Calculated properties

Compound; System; Method; Remark; Result
Si (001) (2×1 phase, H-capped elsewhere); "band of the wag of H bonded to B and Si (mixed with the motion of the slab's own bonds; twist of BH2 bonded to two Si; one mode per cell) at the reacting site after the step B2H6(g) → BH3* + BH3(g) (at the two atoms of one dimer (bare Si and bare Si)), 2.4 nm² per periodic cell"; rev-vdW-DF2; "the product may have lower forms; less sure, as it couples to atoms that were held"; ν̃_harm 454 1/cm
amorphous SiO2 with 4.1 OH per nm²; "band of the symmetric Si-Cl stretch of Cl bonded to Si (mixed with the motion of the slab's own bonds; skeletal bend at Si bonded to three Cl and O; one mode per cell) at the reacting site before the step O-H* + O-SiCl3* → (O)2SiCl2* + HCl (earlier: SiCl4 binds at O-H and loses Cl as HCl), 1.5 nm² cell"; r2SCAN+rVV10; "such values missed their lab check in r2SCAN+rVV10; one small patch, and a learned potential made the glass; less sure, as it couples to atoms that were held"; "ν̃_harm 458 1/cm; ν̃_harm with H replaced by ²H 457 1/cm"